Calculated properties

4H-SiC (P63mc), interstitial C next to interstitial C, net spin 1 μB at charge +1 and 0 μB at charge 0 / DD-r2SCAN / (+/0) level relative to the valence band maximum 0.91 eV / (+/0) level's depth below the conduction band minimum 2.59 eV
α-quartz SiO2 (P3221), B on Si's site next to Ge on Si's site, net spin 2 μB at charge +1 and 1 μB at charge 0, in a metastable form at charge 0 / r2SCAN meta-GGA (remark: one charge would lose its carrier to a band; this method missed its lab check) / (+/0) level relative to the valence band maximum -0.17 eV / (+/0) level's depth below the conduction band minimum 6.78 eV
AlN, S incorporated on the N sublattice neighboring Zr incorporated on the Al sublattice (S_N–Zr_Al), in its lowest form at each charge / r2SCAN meta-GGA (remark: not checked against measurements) / (+/0) level relative to the valence band maximum 3.80 eV / pressure coefficient of the energy separation from the VBM up to the (+1/0) level 4 meV/GPa / rate of change with pressure of EC − ET for the (+1/0) level 38 meV/GPa
monoclinic ZrO2 (P21/c), Ca on Zr's site next to Cl on O's site, in its lowest form at each charge / r2SCAN meta-GGA (remark: one charge would lose its carrier to a band; not checked against measurements) / (−/2−) level relative to the valence band maximum 4.26 eV / pressure coefficient of the energy separation from the VBM up to the (-1/-2) level 22 meV/GPa / rate of change with pressure of EC − ET for the (-1/-2) level -21 meV/GPa
CdTe, interstitial Mo atom (Mo_i) / r2SCAN+rVV10 with HSE06 band edges (remark: a lower state may be missing; spin-orbit coupling matters here, and is left out; less sure for a partly filled d or f shell) / (2+/+) level relative to the valence band maximum 0.64 eV / (2+/+) level's depth below the conduction band minimum 0.93 eV
zincblende BN, Br incorporated on the N sublattice (Br_N) / HSE06 hybrid DFT (remark: a charge may not be stable; the host's gap may be too narrow) / (0/−) level relative to the valence band maximum 5.66 eV / (0/−) level's depth below the conduction band minimum 0.13 eV / (−/2−) level relative to the valence band maximum 5.73 eV / (−/2−) level's depth below the conduction band minimum 0.06 eV
H-free amorphous silicon oxycarbide (9% C) with one extra Sn atom, mean over cells' lowest sites / PBEsol on r2SCAN geometries (remark: not checked against measurements; the glass is a bond-switching model) / (2+/0) level relative to the valence band maximum 1.85 eV
zircon-type ZrSiO4, N incorporated on the O sublattice (N_O), net spin 1 μB at charge +2 and 0 μB at charge +1, in a metastable form at charge +1 / HISS (remark: one charge is never the lowest (negative U); the same atoms are lower as another defect; this method missed its lab check) / (2+/+) level relative to the valence band maximum 2.13 eV / (2+/+) level's depth below the conduction band minimum 5.29 eV